DFT results

When a (100)-oriented surface of UFeAs₂ [P4/nmm, #129] (3.9 Å film) is calculated with PBEsol+SOC, the density of states within about 0.2 eV of the Fermi energy is 1.487 states/eV per atom, the maximum spin magnetic moment on a single atom is 0.787 μB and the max. abs. orbital moment on a single atom is 1.012 μB.
When the point defect Pt_Sc in 2H-ScCuO₂ (1 in 8) is calculated with DFT-PBEsol, the calculated energy of the lowest unoccupied state relative to the highest occupied state is 0.231 eV.
When SnPb₂Se₄ [Cm, #8] is calculated with rVV10, the mass density is 6.658 g/cm3, the nearest-neighbor distance averaged over all atoms is 2.874 Å, the unit cell dimension a is 25.99 Å, the cell length b is 4.387 Å, the c lattice constant is 7.626 Å and the lattice parameter β (conventional cell) is 103.0 deg.
We ran DFT-PBEsol on ZrInSn [Cmcm, #63] (remark: without LO-TO splitting) and found that its ω_max(Γ) is 212 cm-1.
When SrGe₂P₂ [R3̄m, #166] is calculated with rev-vdW-DF2, the density of states within about 0.2 eV of the Fermi energy is 0.057 states/eV per atom.
When KLi₂LuSb₂ [P3̄m1, #164] is calculated with DFT-r2SCAN, the unit cell dimension a is 4.633 Å and the c lattice constant is 8.630 Å.
We ran optB88-vdW on SrCa₂Zn₃ [P4/mmm, #123] and found that its density of states within about 0.2 eV of the Fermi energy is 0.723 states/eV per atom.
We ran DFT-r2SCAN on HfPdSb [P6̄2m, #189] and found that its volume per atom is 19 A^3/atom.